Simulation summary

6H-SiC [P63mc] (+1.5% biaxial strain in the (0001) plane) was studied in WC, where its hole eff. mass (directional harmonic avg.) equals 0.507 m_e. When unstrained SiC (6H, P63mc) is measured, the hole mass is 1 m_e.

WMo3Se8 [Imm2, no. 44] (+0.8% (010) biaxial strain) was studied in PBE+D3(BJ), where its hole eff. mass (directional harmonic avg.) equals 0.851 m_e, its E(ε) − E(0) equals 1.608 meV per atom and its average in-plane stress (tensile positive) equals 1.735 GPa.

ilmenite-type LiAsO3 was studied in DFT-PBE, where its hole eff. mass (directional harmonic avg.) equals 2.967 m_e.

SiCO4 [P2, no. 3] (-1.2% (010) biaxial strain) was studied in DFT-PBEsol (remark: doubtful), where its hole eff. mass (directional harmonic avg.) equals 3.996 m_e.

Within DFT-PBEsol, BiS2 [C2/m] (+1.6% uniaxial strain along [100], other dimensions held) (remark: doubtful) is found to have a hole eff. mass (directional harmonic avg.) of 0.307 m_e.

GeSc4Te7 [P-3m1, no. 164] was studied in rev-vdW-DF2, where its hole eff. mass (directional harmonic avg.) equals 0.349 m_e.

Within DFT-PBE, MgZnSn2O6 [R3] is found to have a hole eff. mass (directional harmonic avg.) of 2.204 m_e.

MgCd2Zn3O6 [C222, no. 21] was studied in DFT-PBE, where its hole eff. mass (directional harmonic avg.) equals 0.366 m_e.

Within DFT-r2SCAN, La3AgGeS7 [P63, no. 173] is found to have a hole eff. mass (directional harmonic avg.) of 1.103 m_e.

Within BLYP, Sn4S7Se [R3m, no. 160] (remark: doubtful) is found to have a hole eff. mass (directional harmonic avg.) of 1.128 m_e.

Within revPBE, Mg3CdZn2S6 [P3m1, no. 156] is found to have a hole eff. mass (directional harmonic avg.) of 0.663 m_e.

Within DFT-PBEsol, BaAl2HfO6 [R32, no. 155] (under an applied pressure of 6 GPa) is found to have a hole eff. mass (directional harmonic avg.) of 1.058 m_e.

Zn2In2O5 [P63/mmc, no. 194] was studied in DFT-PBE, where its hole eff. mass (directional harmonic avg.) equals 2.465 m_e.

MgZnNBr [R3m, no. 160] was studied in DFT (LDA), where its hole eff. mass (directional harmonic avg.) equals 0.664 m_e.

HfSnO4 [P-4m2] was studied in mBJ, where its hole eff. mass (directional harmonic avg.) equals 1.797 m_e.

KNaSe [P4/nmm, no. 129] was studied in LDA (VWN), where its hole eff. mass (directional harmonic avg.) equals 2.366 m_e.

Within DFT-PBE, a nanosheet of ZnHgBr4 (biaxial in-plane strain ε = +1.2%) is found to have a hole eff. mass (directional harmonic avg.) of 0.919 m_e, an E(ε) − E(0) of 1.603 meV per atom and an average in-plane stress (tensile positive) of 0.459 N/m.

Within PBE+D3(BJ), InBNAs [P-6m2, no. 187] (remark: doubtful) is found to have a hole eff. mass (directional harmonic avg.) of 0.226 m_e.

W2SSe3 [C2/m, no. 12] was studied in rev-vdW-DF2, where its hole eff. mass (directional harmonic avg.) equals 0.883 m_e.

Within DFT (LDA), WMoS2Se2 [P3m1, no. 156] (-0.5% (0001) biaxial strain) is found to have a hole eff. mass (directional harmonic avg.) of 0.737 m_e.

Within optB88-vdW, SrCaTi2O6 [I-42m, no. 121] (remark: doubtful) is found to have a hole eff. mass (directional harmonic avg.) of 1.891 m_e.

Pb2ZrTiO6 [P4mm, no. 99] (-3.6% (100) biaxial strain) was studied in DFT-PBEsol, where its hole eff. mass (directional harmonic avg.) equals 0.465 m_e, its E(ε) − E(0) equals 27.89 meV per atom and its average in-plane stress (tensile positive) equals -10.22 GPa.

WMo3S8 [Imm2] was studied in GFN1-xTB (tight binding) (remark: doubtful), where its hole eff. mass (directional harmonic avg.) equals 1.195 m_e.

A nanosheet of Sc2Se2Te (biaxial in-plane strain ε = +1.2%) was studied in DFT-PBEsol, where its hole eff. mass (directional harmonic avg.) equals 0.177 m_e, its E(ε) − E(0) equals 1.942 meV per atom and its average in-plane stress (tensile positive) equals 1.154 N/m.